Calculated properties

- HfScRu (space group Pmmm), ε_[010] = +0.75%, uniaxial: r²SCAN cell length a 4.554 Å, lattice constant b 4.623 Å, c lattice constant 10.70 Å, density 9.566 g/cm³, average nearest-neighbor distance 2.820 Å, shortest Sc–neighbor distance in the first coordination shell 2.745 Å
- Pb3CdSSe3 (space group Imm2), ε_[100] = +2%, uniaxial: r2SCAN+rVV10 cell length a 4.185 Å, lattice constant b 8.451 Å, c lattice constant 12.28 Å, density 7.673 g/cm³, average nearest-neighbor distance 2.771 Å, shortest S–neighbor distance in the first coordination shell 2.681 Å